| Crystal | Space group | Case | Method | Remark | Result |
|---|---|---|---|---|---|
| amorphous InGaZnO4 | - | Ga atom (bonded to 4 O; 3.22 Å from the defect) at an O vacancy holding one H (charge -1; as H on metal; the missing O was bonded to 1 In, 1 Ga and 1 Zn; nearest metals In at 1.9 Å, Ga at 2.1 Å, Zn at 2.1 Å, Ga at 2.8 Å and Ga at 3.2 Å) | r2SCAN | such values missed their lab check; a learned potential made the glass; it may ionize in a larger cell; metals trap two of the electrons, and in HSE06 such forms are almost never as stable as charge +1 | nuclear quadrupole coupling constant C_Q of ⁷¹Ga -19.9 MHz; EFG asymmetry parameter η 0.43 |
| gas-phase reaction Sc(NMe2)3 → Sc(NMe2)2 + NMe2 | - | - | ωB97M(2)//PBE0-D3(BJ) | not checked against measurements | BDE at 298 K 360.5 kJ mol⁻¹ |
| amorphous In-Zn oxide (In:Zn = 1:2) | - | O atom (bonded to 2 In and 2 Zn; 3.39 Å from the defect) at interstitial H (charge -1; as H on metal; nearest metals Zn at 1.7 Å, Zn at 1.8 Å, In at 2.1 Å, Zn at 3.1 Å and Zn at 3.7 Å) | LAK on r2SCAN geometries | such values missed their lab check; a learned potential made the glass; usually not the lowest form at this charge; the sign means little, as η is near 1 | oxygen-17 quadrupolar coupling C_Q -3.60 MHz |
| dissociative electron attachment to gas-phase CF3COOH producing CF3CO⁻ and OH | - | parent molecule: trifluoroacetic acid | B2GP-PLYP-D3(BJ)//ωB97X-D3(BJ) | not checked against measurements | 0 K thermochemical threshold energy 3.12 eV |
| isolated neutral Ca–Ta diatomic system | - | lowest electronic state found, head-on collision, by centre-of-mass energy | scalar-relativistic CCSD(T) | not checked against measurements | minimum internuclear distance at a collision energy of 300 eV 0.840 Å; minimum internuclear distance at a collision energy of 1000 eV 0.608 Å; minimum internuclear distance at a collision energy of 3000 eV 0.4331 Å |
| Si(111), with one OH on each top Si atom | - | reaction O-H* + HfCl4 → O-HfCl3* + HCl (first ligand exchange), 1.15 nm² cell | r2SCAN+rVV10 | the saddle covers only part of the step | change in activation energy on including ZPE, with the adsorbed state as the initial state -0.02 eV; change in the transition-state energy on including ZPE, versus separated reactants 0.03 eV |
| clean Ru(0001) surface | - | reaction Ru(EtCp)(NC4H4) → Ru(EtCp)* + NC4H4* (Ru(EtCp)(NC4H4) = (ethylcyclopentadienyl)(pyrrolyl)ruthenium), 1.01 nm² cell, gas at 10 Pa | transition-state theory on r2SCAN+rVV10 | this method missed its lab check on sticking probabilities; a higher saddle may lie on the way; crowded by its periodic images; the adsorbed molecule has a nearly broken bond; the product can fall back, so it assumes a further step that takes 1 s | log10 of net reaction events per site per second at 150 °C, disregarding competing reactions -3.4; log10 of net reaction events per site per second at 250 °C, disregarding competing reactions -2.5; log10 of net reaction events per site per second at 350 °C, disregarding competing reactions -1.9; log10 of net reaction events per site per second at 450 °C, disregarding competing reactions -1.4 |
| gaseous Ir(acac)(CO)2 | - | acac: acetylacetonato | PBE0-D3(BJ) | - | dipole moment 4.69 D; HOMO energy level -6.84 eV; computed HOMO-LUMO separation 5.11 eV; vibrational zero-point energy 345.7 kJ mol⁻¹; S⦵(298 K) 473 J/(mol K); harmonic wavenumber of the most intense infrared absorption 2099 1/cm |
| TiAl | P4/mmm | indices of the four-atom cell | RPBE on rescaled r2SCAN geometries | not checked against measurements | ballistic conductance per cross-sectional area of the bulk crystal for [100] transport at 300 K 0.849 ×10¹⁵ S/m² |
| the reaction CHCCH* → CHC* + CH* on Ni/Si-terminated NiSi(111) | - | - | harmonic transition-state theory on RPBE//rev-vdW-DF2 | the barrier may be too low, as DFT didn't follow the whole path | log₁₀ of the forward rate constant k_f (s⁻¹) at 200 °C -7.8; log₁₀ of the forward rate constant k_f (s⁻¹) at 300 °C -4.1; log₁₀ of the forward rate constant k_f (s⁻¹) at 400 °C -1.5; log10(k_rev/s⁻¹) at 300 °C, per site at unit coverages 1.1 |
| cubic LiRuGa2 | Fm-3m | - | TASK | not checked against measurements | resistivity–mean free path product, constant-λ approximation 8.78 ×10⁻¹⁶ Ω m² |
| bis(1-dimethylamino-2-propoxo)nickel adsorbed on bare Cu(111) | - | coverage 0.67 per nm², intact | vdW-DF2 | the same calculation in r2SCAN+rVV10 missed its lab check; partly dissociated, with a bond stretched by over 18% | E_slab+ads − E_slab − E_ads,free -1.08 eV |
| amorphous Al2O3 surface with an OH density of 7.2 nm⁻² | - | reaction [C4H10Si]H* + MoCl5 → [C4H10Si]MoCl4* + HCl at a full inhibitor layer of butylsilane (bound by SiH3(nBu) + H* → SiC4H11* + H2; 2.7 per nm²), less one molecule per cell,, 1.11 nm² cell, gas at 10 Pa | transition-state theory on HSE06-D3(BJ)//r2SCAN+rVV10 | not checked against measurements; one patch of a glass that a learned potential made; the slab has a lower form; with estimated vibrations | log10 of net reaction events per site per second at 250 °C, disregarding competing reactions 3.1; log10 of net reaction events per site per second at 400 °C, disregarding competing reactions 2.4; log10 of net reaction events per site per second at 550 °C, disregarding competing reactions 1.9 |
| gas-phase reaction AsMe → As + Me | - | - | CCSD(T)//PBE0-D3(BJ) | - | BDE at 298 K 224.1 kJ mol⁻¹ |
| gaseous GaF3(py) | - | name: trifluoro(pyridine)gallium | ωB97X-D3(BJ) | - | net atomic charge of gallium in the Hirshfeld scheme 0.60 e; Hirshfeld charge on each F atom -0.33 e; Hirshfeld charge on the pyridine ligand 0.39 e |
| (10-14)-oriented NiCl2 surface | - | top Ni atom (originally bonded to 5 Cl) carrying 1 THF, 1.44 nm² cell | r2SCAN+rVV10 | - | Bader charge of the Ni atom 1.17 e; total Bader charge of the ligands 0.07 e; Δz of the Ni atom (positive outward) 0.22 Å; minimum Ni-surface bond length 2.35 Å; residual coordination number of the Ni atom to the surface 5 |
| amorphous 2:2:1 indium-gallium-zinc oxide | - | O atom (bonded to 2 In and 1 Ga; 3.86 Å from the defect) at interstitial H (charge -1; as a hydroxyl; nearest metals In at 2.6 Å, In at 2.6 Å, In at 2.8 Å, Zn at 3.1 Å and In at 3.2 Å) | r2SCAN | such values missed their lab check; a learned potential made the glass; metals trap two of the electrons, and in HSE06 such forms are almost never as stable as charge +1; includes a lasting rearrangement of the glass; the sign means little, as η is near 1 | oxygen-17 quadrupolar coupling C_Q -3.60 MHz; EFG asymmetry parameter η 0.97 |
| heavily In-doped ZnO (P6₃mc) at a doping level of 5.9×10²⁰ cm⁻³ (1.39% of Zn replaced) | - | periodic array of neutral dopants, at the undoped r2SCAN lattice, no spin-orbit coupling | LAK on r2SCAN geometries | the same calculation in HSE06 missed its lab check | Fermi level relative to the valence band maximum 2.216 eV; absorption-edge blueshift 0.841 eV; conduction-electron optical mass m_opt 0.404 m0; ω_p (unscreened) 1.42 eV |
| Zn single atom + V_S(top) in free-standing 1T-SnS2 monolayer | - | - | RPBE on r2SCAN+rVV10 geometries | the same calculation in r2SCAN+rVV10 missed its lab check; a lower state that displaces an atom of the sheet isn't counted | depth of the deepest binding site below the free-atom energy (positive if bound) 1.22 eV; ΔE_min (ref. adatom on pristine sheet) -0.87 eV |
| 3C-SiC | F-43m | Ag substituting for Si, neutral, 3 unpaired electrons | r2SCAN + T-matrix and Boltzmann transport | this method missed its lab check; leaves out scattering by the defect's spin or reorientation; may not be converged in the phonon mesh | defect density required to reduce the lattice thermal conductivity by 10% at 300 K 2.3e+18 cm^-3; defect density required to reduce the lattice thermal conductivity by 50% at 300 K 5.8e+19 cm^-3 |
| α-cristobalite SiO2(101) surface with 4.9 F atoms per nm² | - | Si atom (bonded to N and 3 C) of intact adsorbed SiMe3(NMe2), coverage 0.61 per nm² | HSE06 ΔSCF on r2SCAN+rVV10 geometries | not checked against measurements | ΔBE(Si 2p3/2) vs. Si bonded to N and 3 C in Me3SiNMe2(g) 1.34 eV |
| dissociative electron capture by gaseous AsHCl2 to give AsCl2 + H⁻ | - | - | PBE0-D3(BJ)//ωB97X-D3(BJ) | not checked against measurements | 0 K thermochemical threshold energy 2.07 eV |
| the transition state of the gas-phase protolysis HfI4 + CH3OH → Hf(CH3O)I3 + HI | - | singlet path | ωB97X-D3(BJ) | - | d(H–I) of the forming bond 1.72 Å; Mayer bond order of the developing hydrogen–iodine bond 0.76 |
| amorphous indium gallium oxide (3:1 In:Ga) with one O replaced by F | - | at an O site originally bonded to In at 2.13 Å, In at 2.21 Å, In at 2.31 Å, In at 2.64 Å | HISS | a learned potential made the glass; not checked against measurements; one site in one model | O vacancy filling energy relative to ½F2 (q = 0 empty, q = +1 filled, E_F at the CBM, negative if exothermic) -5.55 eV; O vacancy filling energy relative to ½F2 (q = +2 empty, q = +1 filled, E_F at the CBM, negative if exothermic) -4.84 eV |
| gaseous GaMe2(NSi2H6) | - | name: (disilylamido)dimethylgallium | CCSD(T)//ωB97X-D3(BJ) | - | vertical ionisation energy (VIE) 9.47 eV |
| gas-phase dissociative ionization e⁻ + Rh(thd)(CO)2 → Rh(CO)2 + thd⁺ (rearranged) + 2 e⁻ | - | thd: 2,2,6,6-tetramethyl-3,5-heptanedionato | r2SCAN-D4//ωB97X-D3(BJ) | not checked against measurements | 0 K thermochemical threshold energy 10.40 eV |
| amorphous 3:1:2 indium-gallium-zinc oxide | - | O atom (bonded to 1 In, 1 Ga and 2 Zn; 3.50 Å from the defect) at interstitial H (charge -1; as a hydroxyl; nearest metals Zn at 2.5 Å, Ga at 2.6 Å, Zn at 2.6 Å, Zn at 2.6 Å and In at 2.7 Å) | r2SCAN | such values missed their lab check; a learned potential made the glass; it may ionize in a larger cell; metals trap two of the electrons, and in HSE06 such forms are almost never as stable as charge +1; includes a lasting rearrangement of the glass | oxygen-17 quadrupolar coupling C_Q -3.42 MHz; EFG asymmetry parameter η 0.33 |
| bare RuAl(110) surface | - | surface Ru atom (bonded to 6 Al and 4 Ru, and to C and Ru of the adsorbate; 0.1 Å above the adsorbate-free surface's top heavy atom) beside reacted RuCp2 (split into C10H9Ru (on Al and Ru) and H (on Ru)), coverage 1.00 per nm² | PBEsol ΔSCF on r2SCAN+rVV10 geometries | its lab check passed, but had no case like this; other products may be lower | ruthenium 3d5/2 core-electron binding energy shift (ΔCEBE) from the same level in the substrate 0.14 eV |
| gaseous Zr(NH2)3(NMe2) | - | name: triamido(dimethylamido)zirconium | ωB97X-D3(BJ) | - | net atomic charge of zirconium in the Hirshfeld scheme 0.73 e; charge on each amido ligand (Hirshfeld) -0.20 e; net charge on the dimethylamino ligand from Hirshfeld population analysis -0.13 e |
| monoclinic HfO2 | - | W interstitial, charge +1, spin 1/2, about C1 symmetry, nucleus: O with 4 Hf at 2.15 to 2.42 Å and 1 W at 2.20 Å, 2.2 Å from the atom with the most spin | HSE06 | - | smallest-magnitude principal value of the ¹⁷O hyperfine tensor -2.44 MHz; intermediate-magnitude principal value of the ¹⁷O hyperfine tensor -3.18 MHz; largest-magnitude principal value of the ¹⁷O hyperfine tensor -12.0 MHz; core-polarisation term of the isotropic ¹⁷O HFCC 1.57 MHz |
| CFO* dissociation to CO* + F* at the (0001) surface of cobalt | - | - | harmonic transition-state theory on RPBE//rev-vdW-DF2 | - | log₁₀ of the forward rate constant k_f (s⁻¹) at 200 °C 10.2; log₁₀ of the forward rate constant k_f (s⁻¹) at 300 °C 10.7; log₁₀ of the forward rate constant k_f (s⁻¹) at 400 °C 11.1; log10(k_rev/s⁻¹) at 300 °C, per site at unit coverages -1.0 |
| a free-standing (010) film of 2 cation layers cut from polar orthorhombic (Pca21) Hf0.5Zr0.5O2 | - | polar axis c, Hf and Zr in alternate planes, with 2 × (O replaced by 2 F) on each face per 27 Å² cell | one-shot HSE06 on r2SCAN+rVV10 orbitals and geometries | not checked against measurements; it may have no barrier to the lower form; only metastable; the k-mesh can miss a band edge | χ (bulk CBM, two-surface average) 4.91 eV |